Computed values

r²SCAN+SOC predicts that a neutral calcium monovacancy (14-fold site) in Ca2PdAu3In2 [P3m1, trigonal] (32-atom supercell) has a N(E) within ~0.4 eV of EF of 0.419 states/eV per atom.
SevenNet-0 (machine-learned potential) predicts that the (010) surface plane of Y2RhSn [P2_1/m, monoclinic] (7.7 Å slab) has a surface energy σ of 1.03 J/m^2.